r²SCAN+U gives KCr3O8 [C2/m] a density of 3.02 g/cm3 and an E_hull (compound itself excluded from the hull) of -24 meV per atom.

r2SCAN predicts that SrCd2O3 [No. 164] has a density of 7.02 g/cm3, an E_hull (compound itself excluded from the hull) of 27 meV per atom and a cohesive energy of 3.88 eV/atom.

r²SCAN+rVV10 predicts that Ca15CrMn2Bi6N6 [No. 123] has a density of 5.35 g/cm3, an E_hull (compound itself excluded from the hull) of 35 meV per atom, a cohesive energy of 4.03 eV/atom and a density of states at the Fermi energy of 0.07 per eV per atom.

r²SCAN+rVV10 gives Pt3InAs5 [No. 45] a density of 10.74 g/cm3, an E_hull (compound itself excluded from the hull) of 49 meV per atom, a cohesive energy of 4.58 eV/atom and a density of states at the Fermi energy of 0.12 per eV per atom.

r2SCAN predicts that Zn3O [No. 187] has a density of 7.07 g/cm3, an E_hull (compound itself excluded from the hull) of 279 meV per atom, a cohesive energy of 2.35 eV/atom and a density of states at the Fermi energy of 0.15 per eV per atom.

r²SCAN+rVV10 gives AgGeSb2 [No. 11] a density of 6.79 g/cm3, an E_hull (compound itself excluded from the hull) of 73 meV per atom, a cohesive energy of 3.13 eV/atom and a density of states at the Fermi energy of 0.20 per eV per atom.

r²SCAN+rVV10 gives Sn(OH)Br [No. 14] a density of 4.10 g/cm3, an E_hull (compound itself excluded from the hull) of 41 meV per atom and a cohesive energy of 3.58 eV/atom.

r2SCAN predicts that YW4B [No. 59] has a density of 14.05 g/cm3, an E_hull (compound itself excluded from the hull) of 38 meV per atom, a cohesive energy of 7.16 eV/atom and a density of states at the Fermi energy of 0.40 per eV per atom.

r2SCAN gives TiNb3Te2Se4 [No. 20] a density of 6.69 g/cm3, an E_hull (compound itself excluded from the hull) of 21 meV per atom, a cohesive energy of 4.83 eV/atom and a density of states at the Fermi energy of 0.10 per eV per atom.

r²SCAN+U predicts that LuNiO3 [No. 62] has a density of 9.09 g/cm3, an E_hull (compound itself excluded from the hull) of -2 meV per atom and a density of states at the Fermi energy of 0.13 per eV per atom.

r²SCAN+rVV10 predicts that Sc3BSe6 [No. 147] has a density of 4.42 g/cm3, an E_hull (compound itself excluded from the hull) of 95 meV per atom and a cohesive energy of 4.95 eV/atom.

r²SCAN+rVV10 gives GdZrO4 [No. 55] a density of 7.41 g/cm3, an E_hull (compound itself excluded from the hull) of -3 meV per atom and a cohesive energy of 7.12 eV/atom.

r2SCAN gives Mg2Mn [No. 129] a density of 2.92 g/cm3, a cohesive energy of 2.18 eV/atom and a density of states at the Fermi energy of 0.385 per eV per atom.

r2SCAN predicts that CeCoB4 [Cmmm] has a density of 6.71 g/cm3, an E_hull (compound itself excluded from the hull) of 71 meV per atom, a cohesive energy of 6.10 eV/atom and a density of states at the Fermi energy of 0.32 per eV per atom.

r2SCAN gives Sr2ZnSiS5 [No. 14] a density of 3.37 g/cm3, an E_hull (compound itself excluded from the hull) of 50 meV per atom and a cohesive energy of 4.31 eV/atom.

r2SCAN predicts that KLaSi [No. 2] has a density of 2.76 g/cm3, an E_hull (compound itself excluded from the hull) of 42 meV per atom, a cohesive energy of 3.65 eV/atom and a density of states at the Fermi energy of 0.54 per eV per atom.

r2SCAN gives La3Co2C3 [No. 189] a density of 7.07 g/cm3, an E_hull (compound itself excluded from the hull) of 199 meV per atom, a cohesive energy of 5.56 eV/atom and a density of states at the Fermi energy of 0.53 per eV per atom.

r2SCAN gives BaSiH6 [No. 166] a density of 3.19 g/cm3, an E_hull (compound itself excluded from the hull) of 18 meV per atom and a cohesive energy of 2.89 eV/atom.

r²SCAN+rVV10 gives ZrV2S5 [No. 2] a density of 3.76 g/cm3, an E_hull (compound itself excluded from the hull) of 65 meV per atom and a cohesive energy of 5.30 eV/atom.

r²SCAN+rVV10 predicts that Sn2SbO6 [P21] has a density of 6.81 g/cm3, an E_hull (compound itself excluded from the hull) of 15 meV per atom and a cohesive energy of 4.79 eV/atom.

r²SCAN+rVV10 predicts that CaLuAgTe3 [No. 62] has a density of 6.80 g/cm3, an E_hull (compound itself excluded from the hull) of 3 meV per atom and a cohesive energy of 4.22 eV/atom.

r²SCAN+rVV10 gives Rb2HgP [No. 194] a density of 4.81 g/cm3, an E_hull (compound itself excluded from the hull) of 42 meV per atom and a cohesive energy of 1.87 eV/atom.

r²SCAN+U gives TlNiInI6 [P-1] a density of 4.67 g/cm3 and an E_hull (compound itself excluded from the hull) of 17 meV per atom.

r2SCAN gives Sc9B [R-3m] a density of 2.97 g/cm3, an E_hull (compound itself excluded from the hull) of 124 meV per atom, a cohesive energy of 4.26 eV/atom and a density of states at the Fermi energy of 0.77 per eV per atom.